formula; symmetry; method; αc (300 K, MLIP) [10⁻⁶/K]
ordered Hf0.75Zr0.25N; Pm-3m; a learned potential, quasi-harmonic to first order, on a structure that the potential relaxed and DFT didn't; 6.1
ordered CdSn0.5Si0.5P2; I-4; a learned potential, quasi-harmonic to first order, on a structure that the potential relaxed and DFT didn't; 0.8